crystal, symmetry, case, functional, remark, result, observed
rhombohedral Ti₂CN, R-3m, "V_N[0], 28-site supercell", LDA, -, density of states within about 0.4 eV of the Fermi energy 0.288 states/eV per atom, -
monoclinic Si₅C₄Ge, Cm, "P_Si (site 2 of 5), 1-in-15 replacement", rev-vdW-DF2, -, density of states within about 0.4 eV of the Fermi energy 0.134 states/eV per atom, -
cubic Li₂PdAl, F-43m, -, WC, doubtful, density of states within about 0.4 eV of the Fermi energy 0.377 states/eV per atom, -
cubic LiAg₂Al, Fm-3m, "V_Al[0], 32-site supercell", r2SCAN, doubtful, density of states within about 0.4 eV of the Fermi energy 0.259 states/eV per atom, -
rhombohedral HfTiC₂, R-3m, "P_C, 1-in-14 replacement", PBE, -, density of states within about 0.4 eV of the Fermi energy 0.178 states/eV per atom, -
TiVGeSi3, C2, -, PBE, -, density of states within about 0.4 eV of the Fermi energy 0.367 states/eV per atom, -
Ti4GaAl3, Cmmm, -, rSCAN, -, density of states within about 0.4 eV of the Fermi energy 0.751 states/eV per atom, -
cubic Ni (nickel), Fm-3m, -, WC, -, density of states within about 0.4 eV of the Fermi energy 1.461 states/eV per atom; DOS spin polarization near EF -70.36 %; largest local magnetic moment (spin contribution) 0.700 μB, "ordered moment 0.6 μB (fcc, for Ni, 0 K, neutron diffraction)"
C15 HfNi₂, -, "Ti_Hf, 1-in-8 replacement", r2SCAN, -, density of states within about 0.4 eV of the Fermi energy 0.739 states/eV per atom, -
orthorhombic HfTi₃Si₈, C222, "V_Ti[0] (site 1 of 2), 24-site supercell", PBE, -, density of states within about 0.4 eV of the Fermi energy 0.432 states/eV per atom, -
orthorhombic Ti (titanium), Cmmm, biaxially strained by +3% in the (10-10) plane, PBE, -, density of states within about 0.4 eV of the Fermi energy 1.220 states/eV per atom, -
trigonal TaMoSe₃Te, P3m1, "Sb_Te, 1-in-4 replacement", LDA, -, density of states within about 0.4 eV of the Fermi energy 0.397 states/eV per atom, -